Formula	Space group	Case	Theory	Result
rhombohedral BaCa₂Mg₂Sn₂	R3̄m	substitutional Ag on the Mg site, 1 in every 8 substituted	DFT-HSE06	substitution energy -0.33 eV
monoclinic La₂Ti₂SiO₉	C2/m	substitutional vanadium on the Ti site (site 1 of 2), 1 in every 4 substituted	DFT-PBEsol	highest spin moment of any atom 0.822 μ_B
orthorhombic Sc₂Ni₂Si	Immm	(100) surface plane, 5.8 Å thick film	PET-OMat-S (machine-learned potential)	surface formation energy 1.65 J m⁻²
monoclinic Ru₂O₅	C2/c	substitutional F on the O site (site 2 of 3), 1 in every 20 substituted	DFT-r2SCAN	density of states within about 0.4 eV of the Fermi energy 0.614 states/eV per atom